Simulation summary

r2SCAN predicts that a single oxygen vacancy with an added NH unit near the amorphous HfO₂/amorphous In₂O₃ heterointerface (0.0 Å into the a-HfO₂ from interface 1) (remark: one site in one model; a metastable level in HSE06; the glass itself may hold the carrier; the passivant doesn't stay bonded at the defect; its depth differs with its charge; the same calculation in HSE06 missed its lab check) has a (+2/+1) charge transition level above the a-In₂O₃ VBM of 0.96 eV.

r²SCAN-D4//ωB97X-D3(BJ) gives the electron-induced cleavage of a free C₂F₅COF molecule into neutral C₂F₅, the FCO⁺ fragment ion and 2 outgoing electrons (parent molecule: pentafluoropropionyl fluoride) a 0 K thermochemical limit for the reaction of 12.92 eV.

r²SCAN+rVV10 gives wurtzite-type AlN with calcium substituted on 25% and tantalum on 12.5% of the cation sites (zero stress, one Al₃₀Ca₁₂Ta₆N₄₈ special quasirandom structure (SQS), single-domain) (remark: not checked against measurements) a stiffness coefficient C11 of 238 GPa, a stiffness coefficient C12 of 116 GPa, a stiffness coefficient C13 of 96 GPa, a stiffness coefficient C33 of 140 GPa and a stiffness coefficient C44 of 67 GPa.

RPBE on rescaled rev-vdW-DF2 geometries gives S in place of one Si atom in the top plane of the Si-terminated CoSi2(111) surface (remark: the same calculation in rev-vdW-DF2 missed its lab check on pure metals; the thin clean slab is slightly more stable with its upper planes slid) a substitution energy of S for Si (S referenced to gas-phase H₂S minus H₂, Si to solid Si) of -0.38 eV and an energy of segregation from the corresponding site 6.1 Å deep to this site (negative if favorable) of -1.80 eV.